DD-r2SCANH predicts that C7H5IO2 (P21) (at 1.5 GPa) has a calculated bandgap of 3.69 eV.

r2SCAN+D3(BJ) predicts that C10H18Br2N4S2Sn (P-1, No. 2) (-1.2% uniaxial strain parallel to [010]) (remark: doubtful: the cell's symmetry or starting geometry may have kept it from a lower structure) has an electron effective mass of 3.15 m₀.

OFR2 predicts that Co3Al2 (P4/mmm) (+1.5% biaxial strain in the (001) plane, other dimensions held) has a calculated bandgap of 0.00 eV.

hybrid DFT (HSE06) predicts that CsGeN (P4/nmm, No. 129) (remark: doubtful: the cells may differ in a second way, such as a distortion that only some of them made, so their differences needn't come from the stated change) has an electron effective mass of 2.41 m₀.

HISS predicts that Ru2CoPt4Al (P4/mmm) (on the lattice of Ru2CoPt4Cu) has a DOS near EF (about ±0.2 eV) of 0.362 states/eV per atom, a spin polarization near the Fermi level of 22.17 % and a highest spin magnetic moment among all atomic sites of 2.635 μB.

hybrid DFT (HSE06) predicts that V2Al (I4/mmm) has a DOS near EF (about ±0.2 eV) of 0.492 states/eV per atom, an avg. Fermi velocity vF of 4.589 10⁵ m/s, a G_VRH of 104.2 GPa, an isotropic Young's modulus in the Voigt–Reuss–Hill (VRH) scheme of 258.5 GPa, a C11 of 277.9 GPa and a C12 of 145.9 GPa.

r2SCAN+rVV10 gives Mg5CuNi2O8 (P4/mmm, No. 123) (remark: doubtful) a volume of 9.1 Å3/atom.

PBEsol+D3(BJ) predicts that AuAlS2 (P42/m) has a calculated bandgap of 3.33 eV.

DFT (r2SCAN) predicts that Ba4Zr3TiO12 (P4/mmm) has a cell length a of 4.166 Å, a cell parameter along the c axis of 16.57 Å, a ρ of 6.134 g/cm3, an average nearest-neighbor distance ⟨dNN⟩ of 2.225 Å, a shortest O–neighbor distance in the first coordination shell of 1.932 Å and a longest O–X distance (X = first-shell neighbor) of 2.136 Å.

DFT (r2SCAN) gives Ta5WCr4 (P4/mmm, No. 123) (at p = 3 GPa) a cell length a of 3.101 Å, a cell parameter along the c axis of 15.51 Å, a ρ of 14.43 g/cm3, an average nearest-neighbor distance ⟨dNN⟩ of 2.674 Å and a mean distance between the chromium site and the 8 closest atoms of 2.670 Å.

HISS predicts that tetragonal SnO has a calculated minimum direct energy gap of 2.966 eV. As measured, it has a smallest direct gap of 2.27 eV.

vdW-DF2 gives Ca2MgSi2S7 (P-421m, No. 113) a median photon energy hν for optical transitions of 6.507 eV.

DFT (r2SCAN) predicts that In2BSbAs2 (Imm2, No. 44) (-0.5% uniaxial strain parallel to [100]) has a cell length a of 4.018 Å, a unit-cell edge length b of 4.074 Å, a cell parameter along the c axis of 18.26 Å, a ρ of 5.691 g/cm3, an average nearest-neighbor distance ⟨dNN⟩ of 2.457 Å and a shortest As–neighbor distance in the first coordination shell of 2.292 Å.

mBEEF predicts that Hf2InP (P63/mmc) has a volume of 20.1 Å3/atom.

PBEsol+DMFT gives Pb2CuO2Cl2 (I4/mmm, No. 139) a maximum PM-phase persistent d-shell moment of 0.824 μB and a largest instantaneous d-electron local moment of 0.929 μB.

GAM gives Cu4GeSb3 (Pm-3m, No. 221) (remark: doubtful) a DOS near EF (about ±0.2 eV) of 0.484 states/eV per atom.

MACE-MPA-0 (machine-learned potential) predicts that LuScSi (I4/mmm, No. 139) has a heat of formation of -0.63 eV per atom.

OFR2 predicts that Sm2CN2O2 (P-3m1) has a DOS near EF (about ±0.2 eV) of 0.722 states/eV per atom, a spin polarization near the Fermi level of 100 % and a highest spin magnetic moment among all atomic sites of 4.780 μB.

DFT (PBEsol) gives Ta2Nb5 (I4/mmm, No. 139) (+1% (001) biaxial strain) a calculated bandgap of 0.00 eV.

rev-vdW-DF2 predicts that ordered SbScSe1.5Te1.5 (R3m, No. 160) (-1% (0001) biaxial strain) has a calculated minimum direct energy gap of 0.564 eV.

rev-vdW-DF2 predicts that PtSSe (P3m1) (-1.5% biaxial strain in the (0001) plane) has a DOS near EF (about ±0.4 eV) of 0.201 states/eV per atom, an energy relative to the unstrained structure of 4.641 meV/atom and a half-trace of the in-plane stress tensor (compression negative) of -2.602 GPa.

MGGAC predicts that K2Se5 (C2/m, No. 12) (at p = 1 GPa) has a harmonic mean of the directional hole effective masses of 0.510 m₀.

PET-MAD-S 1.6 (machine-learned potential) predicts that InAl4BAs6 (Cm, No. 8) (remark: without LO-TO splitting) has a top zone-centre optical mode of 540 cm^-1.

SevenNet-l3i5 (machine-learned potential) gives Ta3CP (Cmcm) a lowest optical-branch frequency at the BZ center (negative for an imaginary mode) of 63.21 cm^-1.